Computed values

Crystal & Space group & System & measured & Method & Remark & Conduction band minimum below the vacuum level [eV] \\
\hline
m-gallium(II) telluride & - & two-dimensional structure, 2L & - & PBE+D3(BJ) & - & 3.67 \\
ilmenite-type LN & - & (101̄1) surface, film thickness 8.7 Å & LiNbO3 (R3c): electron affinity = 1.5 eV & rev-vdW-DF2 & - & 3.99 \\
scandium(III) telluride & R3̄m & two-dimensional structure, 3L & - & PBE+D2 & - & 4.88 \\
BiZn & Pbca & (0 0 1) surface, film thickness 8.5 Å & - & GGA-PBE & - & 3.86 \\
MgSrSe₂ & P4/mmm & (1 1 0) surface, film thickness 8.9 Å & - & GGA-PBEsol & - & 3.60 \\
TiSi₃C₄ & P3m1 & (112̄0) surface, film thickness 7.8 Å & - & GGA-PBE & - & 4.07 \\
Pb5SeTe4 & R-3m & (11-20) surface, 4.5 Å film & - & GGA-PBE & - & 3.36 \\
SnGe₂Se₃ & Cm & (0 1 0) surface, film thickness 6.0 Å & - & GGA-PBEsol & - & 4.06 \\
ordered GaSe₀.₅S₀.₅ & P3m1 & two-dimensional structure, layer count 1 & - & PBE+D3 & doubtful & 4.08 \\
4H-germanium & - & (0001) surface, H-passivated thin film, t = 20.0 Å & - & HSE & - & 3.96 \\
silicon & - & (0 0 1) surface, H-passivated thin film, t = 6.8 Å & - & GGA-PBEsol & - & 3.68 \\
CdSrF₄ & R3̄m & (112̄0) surface, film thickness 5.9 Å & - & DFT-LDA & - & 3.05 \\